We ran DFT (PBE) on Si3Ge3N8 (space group Cc) and found that its computed direct gap Eg,dir is 3.571 eV. When In3Al2As4Bi (space group R3m) is calculated with PBE+D3, the formation enthalpy is -0.20 eV per atom. We ran DFT (PBE) on Sr2PtTeO6 (space group I4/m) (+1.5% biaxial strain parallel to (100)) and found that its unit-cell edge length c is 8.496 Å, its mass density is 7.007 g/cm³, its avg. NN distance rNN is 2.195 Å, its distance from platinum to the closest atom in its first coordination shell is 2.067 Å, its maximum distance from Pt to its first-shell neighbors is 2.122 Å and its (100) out-of-plane strain is -1.612 %. When ScGe2TaO6 (space group Fm-3m) is calculated with MACE-MPA-0 (machine-learned potential), the volume is 13.3 Å³ per atom. When HfVS4 (space group P-3m1) (-3.6% biaxial strain parallel to (0001)) is calculated with rev-vdW-DF2, the volume is 18.5 Å³ per atom. We ran DFT-LDA on CdHgSeTe (space group Pmm2) and found that its volume is 30.1 Å³ per atom. We ran PBE+rVV10L on AuNaTe4 (space group P2/c) and found that its computed direct gap Eg,dir is 0.490 eV. We ran DFT (r2SCAN) on TiSi2O6 (space group C222) (ordering with C222 symmetry, 67% of pairs unlike) and found that its computed Eg is 4.99 eV.